Computed values

1. cubic NbW intermetallic [Fd-3m], -3% uniaxial deformation along [001], cell otherwise fixed: DFT (r2SCAN) density of states N(E) averaged over approximately EF ± 0.2 eV 0.597 states/eV per atom, average Fermi velocity 7.775 10⁵ m/s, elastic strain energy 20.16 meV per atom, σ (uniaxial, tension positive) -13.36 GPa
2. LaRhP [P63/mmc]: WC (remark: doubtful: the average over energy may be far from the value at the Fermi level itself, and can even change the other way) density of states N(E) averaged over approximately EF ± 0.2 eV 0.871 states/eV per atom